CdSc2S4 [I-4] | r2SCAN | lattice constant a: 5.741 Å | lattice constant c: 11.43 Å | crystal density: 2.914 g/cm^3 | average nearest-neighbor distance: 2.464 Å